First-principles data

Compound	Space group	Case	Theory	Remark	Result	experimental value
Al1 Ca2 Pt4 Si3	P$\bar{4}$m2, no. 115	-	r2SCAN	-	elongation of the equilibrium crystal shape 1.04; degree of flatness of the equilibrium particle shape 1; Wulff area fraction of the main facet family 43 %; mean surface energy of the equilibrium morphology 1.157 J m⁻²; formation energy E$_f$ of 5 nm NPs -0.894 eV/atom; Wulff shape sphericity Ψ 0.95	-
C$_6$H$_4$SBr$_2$	P2$_1$/c, no. 14	-	r2SCAN+rVV10	-	formation enthalpy 0.05 eV/atom	-
Hf1 V1 W1	Imma, no. 74	-	r2SCAN	-	net magnetization 0.00 μB/atom	-
Bi2MgTe4	R-3m	-	rev-vdW-DF2	-	formation enthalpy -0.40 eV/atom	-
B2 Ge1 Mn5	I4/mcm, no. 140	-	r2SCAN	-	modulus of rigidity (G) 111 GPa; modulus of elasticity 257 GPa	-
Bi1 In1 Ni2 O6	R3, no. 146	(0001) facet	r2SCAN	-	E$_{surf}$ 1.15 J m⁻²	-
Cl9 Cs1 Hf2	P2/c, no. 13	-	G0W0 from r2SCAN	-	lowest direct r2SCAN+G0W0 bandgap 6.83 eV; direct QP gap minus fundamental QP gap (G_0W_0 from r2SCAN) 0.06 eV	-
Cu3 Sb2 Sr1	C2/m, no. 12	-	r2SCAN	-	calculated band gap E$_g$ 0.00 eV	-
Au2 F8 Sn1	C2/m, no. 12	-	r2SCAN	-	theoretical density 6.30 g/cm3; decomposition energy ΔE$_d$ (compound minus competing phases) 43 meV per atom; cohesive energy per atom 3.27 eV/atom	-
Ga4 Hg1 Sb4 Te1	Cm, no. 8	(510) facet	r2SCAN+rVV10	-	E$_{surf}$ 0.58 J m⁻²	-
Sc4V23GaGe24	C2	-	r2SCAN	-	theoretical density 6.69 g/cm3; decomposition energy ΔE$_d$ (compound minus competing phases) 18 meV per atom; cohesive energy per atom 4.66 eV/atom; electronic density of states at the Fermi level N(E$_F$) 0.31 per eV per atom	-
RhW7Se16	Amm2	-	r2SCAN+rVV10	-	volume 20.8 Å^3/atom	-
MgHgSe2	I-42d	-	QSGW with the vertex	-	vertex-corrected QSGW band gap 2.26 eV; smallest direct gap in vertex-corrected quasiparticle self-consistent GW 2.26 eV	-
Ga1 Mg7	P$\bar{6}$m2, no. 187	(0001) facet	the study of adsorption in HSE06+D4 (starting from r2SCAN's structures)	-	HSE06+D4 adsorption energy of chlorine -2.03 eV	-
Bi8CuAl7(BO3)16	P1	-	r2SCAN	-	formation enthalpy -2.36 eV/atom	-
La3 O6 Sc1	R$\bar{3}$, no. 148	-	HSE06	-	calculated E$_g$^dir 5.63 eV; theoretical density 5.64 g/cm3; decomposition energy ΔE$_d$ (compound minus competing phases) 32 meV per atom	-
S1 Ta2	Pbcm, no. 57	-	r2SCAN	-	theoretical density 12.41 g/cm3; decomposition energy ΔE$_d$ (compound minus competing phases) 27 meV per atom; cohesive energy per atom 7.00 eV/atom; electronic density of states at the Fermi level N(E$_F$) 0.33 per eV per atom	-
Gd7 Nb8 O32 Sc1	C2, no. 5	-	r2SCAN	the magnetic order is undecided	max. atomic moment 6.88 μB; saturation magnetic polarisation J$_s$ 0.14 T; FM stabilisation energy against the most favourable competing order -1 meV per magnetic atom	-
Hf1 Te1	P$\bar{6}$m2, no. 187	-	r2SCAN	-	formation enthalpy -0.77 eV/atom	-
K3 Na1 Se8 Sn3	P4/nbm, no. 125	-	r2SCAN	-	theoretical density 4.00 g/cm3; decomposition energy ΔE$_d$ (compound minus competing phases) -6 meV per atom; cohesive energy per atom 3.17 eV/atom	K3 Na1 Se8 Sn3 (tetragonal): density = 4.155 g/cm³ (X-ray density)
Pb3(BO3)2	C2/m	-	the study of doping limits (r2SCAN+rVV10, against HSE06's band edges)	-	E$_F$ − E$_V$ at the p-type doping limit 0.68 eV	-
As1 In1 S4	I$\bar{4}$, no. 82	-	r2SCAN	-	calculated band gap E$_g$ 2.24 eV	-
defect chalcopyrite cadmium thiogallate	-	(121) facet	r2SCAN	-	E$_{surf}$ 0.58 J m⁻²	-
Rh2CdGe	P4/mmm	(102) surface	RPBE	-	RPBE adsorption energy of H -0.383 eV	-